First-principles data

the second transition state of Ge-Sn bond breaking during aqueous etching of GeSn with HF (modeled by the GeH<sub>2</sub>(OH)-SnH<sub>3</sub> cluster) (3 further explicit waters, etchant at 1 mol/L, associative path; at this point: Ge-Sn breaks and H transfer) was studied in B3LYP-D4/C-PCM, where its internuclear distance of the scissile Ge–Sn bond to the leaving group equals 3.637 Å and its imaginary-mode frequency ν<sub>i</sub> (magnitude) equals 515 1/cm. the first transition state (TS1) for OH⁻ attack on GeH<sub>3</sub>-SnH<sub>3</sub> (a cluster representing GeSn) leading to Ge–Sn bond rupture in water (3 further explicit waters, etchant at 1 mol/L, direct path with no adduct; at this point: Ge-O forms and Ge-Sn breaks) was studied in B3LYP-D4/C-PCM, where its internuclear distance of the scissile Ge–Sn bond to the leaving group equals 2.807 Å, its imaginary-mode frequency ν<sub>i</sub> (magnitude) equals 101 1/cm, its germanium–oxygen separation along the forming bond equals 2.187 Å and its angle of the bond being formed to the leaving-group bond equals 178 degrees. the first transition state (TS1) along the pathway by which HF breaks the Ge–Sn bond of GeH<sub>3</sub>-SnH<sub>3</sub> (a cluster representing GeSn) in water (3 further explicit waters, etchant at 1 mol/L, direct path with no adduct; at this point: Ge-F forms, Ge-Sn breaks and 2 H transfers) was studied in B3LYP-D4/C-PCM, where its internuclear distance of the scissile Ge–Sn bond to the leaving group equals 3.834 Å, its imaginary-mode frequency ν<sub>i</sub> (magnitude) equals 126 1/cm, its germanium–fluorine separation along the forming bond equals 1.837 Å and its angle of the bond being formed to the leaving-group bond equals 167 degrees. the first intermediate in the aqueous cleavage of the Ge-Sn bond of Ge(OH)3-SnH3 (a cluster model of GeSn) by OH⁻ (3 further explicit waters, etchant at 1 mol/L, associative path; at this point: adduct) was studied in B3LYP-D4/C-PCM, where its internuclear distance of the scissile Ge–Sn bond to the leaving group equals 2.635 Å. Within B3LYP-D4/C-PCM, the GeF<sub>3</sub>-SnH<sub>3</sub> cluster model of GeSn at the second transition state of germanium–tin bond scission by HF<sub>2</sub>⁻ in aqueous medium (3 further explicit waters, etchant at 1 mol/L, associative path; at this point: Ge-F forms and H transfer) is found to have an internuclear distance of the scissile Ge–Sn bond to the leaving group of 2.618 Å, an imaginary-mode frequency ν<sub>i</sub> (magnitude) of 142 1/cm, a germanium–fluorine separation along the forming bond of 2.420 Å and an angle of the bond being formed to the leaving-group bond of 77 degrees. intermediate 1 in the scission of the Ge-Sn bond of GeSn (cluster model GeH<sub>3</sub>-SnH<sub>3</sub>) by the HF<sub>2</sub>⁻ anion in an aqueous medium (3 further explicit waters, etchant at 1 mol/L, direct path with no adduct; at this point: with the bond broken and a new group on the center) was studied in B3LYP-D4/C-PCM, where its internuclear distance of the scissile Ge–Sn bond to the leaving group equals 3.614 Å, its Ge–F bond distance (new bond) equals 2.005 Å and its angle of the new bond relative to the bond to the leaving group equals 167 degrees. the transition state in the aqueous oxidation of the Ge-Sn bond of GeH3-SnH3 (a cluster model of GeSn) by H2O2 (3 further explicit waters, etchant at 1 mol/L, one-step oxidation; at this point: Ge-O forms, Sn-O forms, Ge-Sn breaks and O-O breaks) was studied in B3LYP-D4/C-PCM, where its internuclear distance of the scissile Ge–Sn bond to the leaving group equals 2.718 Å, its imaginary-mode frequency ν<sub>i</sub> (magnitude) equals 482 1/cm, its germanium–oxygen separation along the forming bond equals 2.485 Å and its angle of the bond being formed to the leaving-group bond equals 54 degrees. Within B3LYP-D4/C-PCM, the fifth transition state in the aqueous oxidation of the Ge-Sn bond of GeF3-SnH3 (a cluster model of GeSn) by H2O2 (3 further explicit waters, etchant at 1 mol/L, multistep oxidation; at this point: Ge-O forms and O-O breaks) is found to have an internuclear distance of the scissile Ge–Sn bond to the leaving group of 4.599 Å, an imaginary-mode frequency ν<sub>i</sub> (magnitude) of 474 1/cm, a germanium–oxygen separation along the forming bond of 2.289 Å and an angle of the bond being formed to the leaving-group bond of 33 degrees. the third intermediate in the aqueous cleavage of the Ge-Sn bond of GeF3-SnH3 (a cluster model of GeSn) by OH⁻ (3 further explicit waters, etchant at 1 mol/L, associative path; at this point: with the bond broken and a new group on the center) was studied in B3LYP-D4/C-PCM, where its internuclear distance of the scissile Ge–Sn bond to the leaving group equals 4.991 Å.